Simulation summary

Formula	Case	Functional	Remark	Shortest bond length Zr-O [Å]	Longest bond length Zr-O [Å]	Bond length Zr-O (to the adsorbate) [Å]
bare monoclinic ZrO2(-111)	surface Zr atom (bonded to 5 O, and to O of the adsorbate; 1.1 Å below the adsorbate-free surface's top heavy atom) beside intact adsorbed CF3COOH, coverage 0.75 per nm²	r2SCAN+rVV10	at best metastable, as a reacted form is lower; a bond of the surface opens	2.05	2.25	2.07